DFT results

formula	symmetry	case	functional	remark	result
Al-terminated γ-TiAl(110) surface with adsorbed Al(CH3CH(CH2)CH3)2Cl	-	-	rev-vdW-DF2	some starts fell apart, so it may be short-lived	shortest bond from adsorbate Al to surface Al 2.66 angstrom; nearest surface Ti distance from adsorbate Al 2.90 angstrom; nearest surface Al distance from adsorbate C 2.29 angstrom; nearest surface Al distance from adsorbate Cl 2.35 angstrom; d_max(Al-C) within the adsorbate 2.17 angstrom; maximum C-C bond length within the adsorbate 1.55 angstrom
am-InGaZnO4	-	In atom (bonded to 6 O; 3.59 Å from the defect) at an O vacancy (charge +2; the missing O was bonded to 1 In, 1 Ga and 2 Zn; nearest metals Zn at 2.2 Å, Zn at 2.4 Å, In at 2.4 Å, Ga at 3.0 Å and In at 3.6 Å)	HSE06 on r2SCAN geometries	such values missed their lab check, which had only other elements; a learned potential made the glass; includes a lasting rearrangement of the glass	¹¹⁵In quadrupole coupling C_Q (eQV_zz/h) -250 MHz
ordered Ga0.125Al0.875N	Cm, No. 8	Pt_{Al}, chemically ordered alloy, 2a site, 4 N neighbors, mean bond length 1.90 Å	DD-RSH-CAM	-	emission linewidth at room temperature for hole capture by the -1 charge state 0.56 eV
Ru	P6_3/mmc, No. 194	under equibiaxial tensile strain in the (10-10) plane, relaxed along the normal	RPBE	past the first instability in r2SCAN	mean in-plane Cauchy stress at a biaxial strain of 6% 27.8 GPa; mean in-plane Cauchy stress at a biaxial strain of 8% 33.1 GPa; mean in-plane Cauchy stress at a biaxial strain of 10% 36.9 GPa; mean in-plane Cauchy stress at a biaxial strain of 12% 39.0 GPa; mean in-plane Cauchy stress at a biaxial strain of 13.2% 39.5 GPa; mean in-plane Cauchy stress at a biaxial strain of 14% 39.3 GPa
the product complex of the gas-phase ligand exchange Nb(CH3O)5 + Al(CH3)3 → Nb(CH3O)4(CH3) + Al(CH3O)(CH3)2	-	singlet	ωB97X-D3(BJ)	-	S_rel (298 K, 1 bar, separated reactants as zero) -207.6 J/(mol K); r_O–Al (extra reactant–reactant bond) 1.83 angstrom; Mayer bond index of the additional O–Al bond joining the two reactants 0.63; overall charge on the first reactant's atoms by Hirshfeld (stockholder) partitioning 0.19 e
Si–O bond cleavage in SiF3-OSiF3 (a cluster model of SiO2) by F⁻ in aqueous solution	-	associative attack at 1 molar etchant, with 3 more water molecules included explicitly	ωB97M-V/SMD//B3LYP-D4	this method missed its lab check; the change with temperature is unreliable	activation free energy at 80 °C (largest rise from the reactants or any earlier minimum) 42.1 kJ mol⁻¹; log₁₀(k_TST/s⁻¹) per bond (80 °C, [etchant] = 1 M) 6.6
bare Mo(110)	-	reaction [C4H9S]* + GaCl3 → Cl* + [C4H9S]GaCl2* at a full inhibitor layer of butanethiol (bound by BuSH → C4H9S* + ½ H2; 5.9 per nm²), 1.54 nm² cell, gas at 10 Pa	transition-state theory on rev-vdW-DF2//r2SCAN+rVV10	not checked against measurements; from a constrained structure, not a true saddle; the top may be a constrained point on the way into the layer; with estimated vibrations	Arrhenius Ea of the reaction from the adsorbed state at 250 °C 1.79 eV; lg(k/s⁻¹) for the reaction starting from the adsorbed state, 250 °C -5.2; lg(k_rev/s⁻¹), T = 250 °C -9.0; lg of the reactive collision probability at the surface at 250 °C -19.2
the gas-phase dissociative electron attachment e⁻ + Zr(SMe)4 → Zr(SMe)3⁻ + SMe	-	-	ωB97M-V//ωB97X-D3(BJ)	not checked against measurements	thermochemical threshold Eth(0 K) 2.64 eV
deprotonation of [Al(C2HO4)(H2O)4]²⁺ in water to give [Al(C2O4)(H2O)4]⁺ and H⁺	-	ligand, in any protonation state: oxalate	ωB97M-V/C-PCM//B3LYP-D4 with no outer waters and a literature proton hydration energy	the same calculation in ωB97M-V/SMD missed its lab check	acid dissociation exponent at 25 °C -11.3
amorphous In-Ga-Zn oxide (In:Ga:Zn = 2:1:1)	-	O atom (bonded to 1 In, 1 Ga and 2 Zn; 3.40 Å from the defect) at an O vacancy (charge 0; the missing O was bonded to 1 In, 1 Ga and 1 Zn; nearest metals Zn at 1.5 Å, Ga at 1.7 Å, In at 2.1 Å, Ga at 2.9 Å and Zn at 3.5 Å)	HSE06 on r2SCAN geometries	such values missed their lab check; a learned potential made the glass	¹⁷O quadrupole coupling C_Q (eQV_zz/h) -2.34 MHz
the aqueous cleavage of the Nb-N bond of NbO(OH)2-NHNbO(OH)2 (a cluster model of the oxidised surface of a nitride of Nb) by HF with H3O⁺	-	3 further explicit waters, etchant at 1 mol/L, its parts already together, a path on which the metal first binds the new group	ωB97M-V/C-PCM//B3LYP-D4	this method missed its lab check; the metal has fewer neighbors than in many solids, so may react far more easily than its film; the metal may hold too few waters; ωB97M-V's barriers on metals are below measured ones; forms with a further bridge, which can be much lower, were left out	activation free energy at 25 °C (largest rise from the reactants or any earlier minimum) 52.9 kJ mol⁻¹; log10(k_Eyring/s⁻¹) per bond at 25 °C with 1 mol/L pre-associated etchant 3.5
bare C54 TiSi2(001) surface	-	reaction [C2H3O2]* + Hf(NMe2)4 → NMe2* + [C2H3O2]Hf(NMe2)3* (Hf(NMe2)4 = tetrakis(dimethylamido)hafnium) at a full inhibitor layer of acetic acid (bound by AcOH → C2H3O2* + H*; 3.2 per nm²), less one molecule per cell,, at a gas pressure of 10 Pa, in a 1.57 nm² simulation cell	transition-state theory on r2SCAN+rVV10	not checked against measurements; an unconfirmed saddle; the slab has a lower form; with estimated vibrations	log₁₀ of the Arrhenius prefactor for the surface reaction starting from the adsorbed state, in s⁻¹, at 250 °C 13.1; lg(k/s⁻¹) for the reaction starting from the adsorbed state, 250 °C -0.9
BN	F-43m, No. 216	H_{i}, charge state q = 0, spin S = 1/2	HSE06 (partly with r2SCAN force constants) + T-matrix and Boltzmann transport	the same calculation in r2SCAN missed its lab check; leaves out scattering by the defect's spin or reorientation; from a small supercell, whose images affect the defect strongly	defect density required to reduce the lattice thermal conductivity by 10% at room temperature 1.3e+19 per cm³; defect density required to reduce the lattice thermal conductivity by 50% at room temperature 2.3e+20 per cm³
am-Ga2O3	-	Ga atom (with a share of the trapped electrons; neighbours O at 1.96, 1.98, 2.01 and 2.16 Å; nearest metal Ga at 2.49 Å; 2.76 Å from the defect) at interstitial H (charge -1; as a hydroxyl; nearest metals Ga at 2.6 Å, Ga at 2.6 Å, Ga at 2.8 Å, Ga at 2.8 Å and Ga at 2.9 Å)	LAK ΔSCF on r2SCAN geometries	not checked against measurements; a learned potential made the glass; metals trap two of the electrons, and in HSE06 such forms are almost never as stable as charge +1; without the cell's charged background, about 0.2 eV higher per unit of positive charge	Ga 2p XPS binding energy shift vs. the mean over Ga atoms in the defect-free film -0.39 eV
Sc at the Σ11 (113)[1-10] symmetric tilt grain boundary in fcc Ir	-	1.17 solutes per nm² of boundary	DFT (PBEsol)	the same calculation in r2SCAN missed its lab check	minimum segregation energy over all sites, relative to the most stable bulk Ir site (negative if bound) -0.30 eV
H-passivated Si(100)-2×1 (one H on every dimer atom) after an uptake of 2.5 HCl/nm²	-	recoil ejection of SiHCl2 from the surface, one run with SiHCl2 recoiling as a unit at an initial 4.356 eV along the outward normal, bound to the surface by 1 Si–Si bond, its Si starting 1.08 Å below the uppermost atom, 1.18 nm² supercell at 0 K	r2SCAN molecular dynamics	-	SiHCl2 height at 18.39 fs relative to its initial position 0.520 angstrom; SiHCl2 height at 38.19 fs relative to its initial position 1.01 angstrom; SiHCl2 height at 62.39 fs relative to its initial position 1.5 angstrom; SiHCl2 height at 95.39 fs relative to its initial position 2.01 angstrom; SiHCl2 height at 152.59 fs relative to its initial position 2.51 angstrom
amorphous oxide of In and Ga in the atomic ratio 1:2	-	O atom (bonded to 2 In and 1 Ga; 2.60 Å from the defect) at an O vacancy (charge +2; the missing O was bonded to 4 In; nearest metals In at 2.0 Å, In at 2.2 Å, In at 2.5 Å, Ga at 3.2 Å and In at 3.5 Å)	LAK on r2SCAN geometries	such values missed their lab check; a learned potential made the glass; includes a lasting rearrangement of the glass	¹⁷O quadrupole coupling C_Q (eQV_zz/h) 4.25 MHz
gas-phase dissociation Ge(OH)(dmap) → Ge(OH) + dmap	-	dmap: 1-dimethylamino-2-propoxo	ωB97M-V//ωB97X-D3(BJ)	not checked against measurements	0 K bond dissociation energy 4.45 eV
B1 NSc	-	-	r2SCAN+rVV10//rev-vdW-DF2	not checked against measurements; counts from a magnetic state of an element, which rev-vdW-DF2 finds nonmagnetic	harmonic ΔG of formation from Sc(s) + N2(g) at 200 °C and 1 bar N2 -2.022 eV per atom; harmonic ΔG of formation from Sc(s) + N2(g) at 300 °C and 1 bar N2 -1.972 eV per atom; harmonic ΔG of formation from Sc(s) + N2(g) at 400 °C and 1 bar N2 -1.923 eV per atom
an extra La atom in hydrogenated amorphous silicon carbonitride (SiCN:H) with 39% H	-	Fermi level at mid-gap	PBEsol on r2SCAN geometries	not checked against measurements; the glass is a bond-switching model	charge state with the lowest formation energy 1 e
the reaction cyclo[CH2CH2CH2CH2CH2CH]* → cyclo[CH2CH2CH2CH2CHCH]* + H* on Si-terminated tetragonal MoSi2(112)	-	-	harmonic transition-state theory on r2SCAN+rVV10//rev-vdW-DF2	the same calculation in rev-vdW-DF2 missed its lab check on barriers	log10 of the forward rate constant in s⁻¹ at 200 °C -5.0; log10 of the forward rate constant in s⁻¹ at 300 °C -1.7; log10 of the forward rate constant in s⁻¹ at 400 °C 0.5; log10(k_rev/s⁻¹) at 300 °C, per site at unit coverages -0.3
gaseous BMe(O2CH)	-	name: (formato)(methyl)boron	ωB97M-V//ωB97X-D3(BJ)	not checked against measurements	adiabatic electron affinity (AEA) 0.70 eV
amorphous 2:1:2 indium-gallium-zinc oxide	-	interstitial H (charge 0; as H on metal; nearest metals Zn at 1.7 Å, Zn at 1.8 Å, In at 2.9 Å, In at 3.3 Å and In at 3.5 Å)	HSE06 on r2SCAN geometries	not checked against measurements; a learned potential made the glass; the structure isn't a minimum in HSE06; this form is never the stable one in HSE06	standard deviation of the full EPR spectrum due to In, Ga and H hyperfine splittings 18.4 mT; standard deviation of the full EPR spectrum due to In, Ga and H hyperfine splittings excluding the largest-contributing nucleus 10.0 mT; participation ratio (PR) of the spin density as a fraction of a roughly 160-atom cell 0.044
4H-CSi	-	Cu_{i}, 4H polytype, charge state +1	r2SCAN meta-GGA	-	on-site IFC of Cu (softest axis) 14.8 eV/Å²; on-site force constant of Cu along the intermediate principal axis 15.0 eV/Å²; largest eigenvalue of the on-site force-constant matrix of Cu 15.0 eV/Å²